orthorhombic MgTi4N5 in Immm, element: N
functional: r2SCAN, harmonic
1D u_rms(N) at 298 K (r2SCAN): 0.057 Å